DFT results

- clean molybdenum (110) surface, reaction MoCl5 → MoCl4* + Cl*, 1.12 nm² surface unit cell: RPBE//r2SCAN+rVV10 (remark: not checked against measurements) reaction energy (from the separated reactants to the adsorbed products) -4.75 eV
- CH₂C(O)O(ads) → CHC(O)O(ads) + H(ads) on the Ru(10-15) surface: r2SCAN+rVV10//rev-vdW-DF2 (remark: not checked against measurements) reaction energy (each species adsorbed separately) -0.15 eV